low-density amorphous InGaZnO₄ (5.53 g/cm³), O atom (bonded to 3 In; 2.94 Å from the defect) at an O vacancy with one H 3.2 Å away (charge -1; as H on metal; the missing O was bonded to 3 In and 1 Ga; the metals nearest to the vacant site are Zn at 1.4 Å, In at 1.8 Å, In at 2.3 Å, Ga at 3.0 Å and Ga at 3.5 Å) | DFT-r2SCAN (remark: not checked against measurements; a learned potential made the glass; metals trap two of the electrons, and in HSE06 such forms are almost never as stable as charge +1; includes a lasting rearrangement of the glass; without the cell's charged background, about 0.2 eV higher per unit of positive charge; with the core hole its sign may differ) | initial-state O 1s binding energy relative to the average for oxygen in the defect-free film: -0.53 eV | O 1s binding energy shift without final-state effects, relative to the same atom in the absence of the defect: -0.13 eV
4H-SiC (P63mc), Be on Si's site next to Mg on Si's site, in its lowest form at each charge | DFT-r2SCAN (remark: the spin is unsure; not checked against measurements) | lowest principal value of the force dipole tensor at defect charge q = -2, Fermi level at the top of the valence band (positive when it dilates the crystal): -4.9 eV | elastic dipole P_mid (intermediate eigenvalue, positive for outward expansion of the crystal), charge -2, EF = VBM: 11.4 eV | largest principal value of the elastic dipole tensor in charge state -2 with the Fermi level at the VBM (positive for lattice expansion): 19.8 eV